| crystal | space group | case | method | remark | ionization energy [eV] | experiment |
|---|---|---|---|---|---|---|
| trigonal GaAl₂N₃(112̄0) | P3m1 | film 9.4 angstroms in thickness | PBE+D3 | - | 5.6 | - |
| monoclinic In₆Se₅S | Cm | 2D slab, number of layers: 2 | vdW-DF-cx | doubtful | 5.8 | - |
| trigonal ZrSSe | P3m1 | 2D slab, number of layers: 2 | LDA | doubtful | 6.0 | - |
| orthorhombic As | - | 2D slab, 1-layer | rev-vdW-DF2 | - | 4.5 | - |
| Cd4HgTe5 | I-4 | (100) surface, 20.5 Å film | RPBE | - | 4.9 | - |
| rutile SnO₂(100) | - | film 9.7 angstroms in thickness | revPBE+D3(BJ) | - | 7.9 | SnO2 (P42/mnm): ionisation energy 7.9 eV (valence band maximum relative to vacuum) |
| Ge2Sn | P-3m1 | (11-20) surface, 4.3 Å film, hydrogen-capped | PBE | - | 4.9 | - |
| orthorhombic AgLiS(100) | Cmcm | film 4.5 angstroms in thickness | LDA | - | 5.7 | - |
| hexagonal-diamond Ge(0001) | - | film thickness: 9.9 Å, termination: H | vdW-DF-cx | - | 4.4 | - |
| orthorhombic BSb | Fmm2 | 2D slab, number of layers: 3 | r2SCAN | doubtful: the cells may differ in a second way, such as a distortion that only some of them made, so their differences needn't come from the stated change | 5.0 | - |
| β-Ga₂O₃(100) | - | film 11.9 angstroms in thickness | HSE06@PBE | - | 8.4 | - |
| CsI | - | (110) film, about 10 Å thick, with Rb for the outermost Cs | r2SCAN | - | 5.3 | - |